First-principles data

GaAs in F-43m, ordered alloy with Bi on 1 of 8 As sites, neutral Ga8As7Bi cell of symmetry F-43m, in shear on (111) along [11-2], other stresses relaxed by HSE06 on r2SCAN geometries (remark: not checked against measurements; a rough estimate, from a coarse k-mesh; earlier instabilities weren't tested) → ideal shear strength τ_max (estimated at the strain where the r2SCAN stress peaks) 5.43 GPa
Fe in Im-3m, #229, (110)[001] shear loading, all other σ_ij = 0 by r2SCAN (remark: the same calculation in PBEsol missed its lab check; functionals differ widely for this metal; in PBEsol an instability sets in before the peak) → ideal shear strength (ISS) taken as the first peak in true stress 15.0 GPa
CdS in F-43m, in shear on (111) along [11-2], other stresses relaxed by HSE06 on r2SCAN geometries (remark: the same calculation in r2SCAN missed its lab check; another distortion may set in much earlier) → ideal shear strength τ_max (estimated at the strain where the r2SCAN stress peaks) 2.75 GPa
TiO2 in I4_1/amd, #141, anatase, shearing (001) planes in the [010] direction, other stresses allowed to relax by RPBE (remark: the same calculation in r2SCAN missed its lab check; in r2SCAN an instability sets in before the peak) → ideal shear strength (ISS) taken as the first peak in true stress 5.02 GPa
BAs in F-43m, #216, (111)[1-10] shear loading, all other σ_ij = 0 by HSE06 on r2SCAN geometries (remark: the same calculation in r2SCAN missed its lab check) → ideal shear strength τ_max (estimated at the strain where the r2SCAN stress peaks) 24.2 GPa
GaN in F-43m, #216, (111)[1-10] shear loading, all other σ_ij = 0 by RPBE (remark: the same calculation in r2SCAN missed its lab check) → ideal shear strength (ISS) taken as the first peak in true stress 16.4 GPa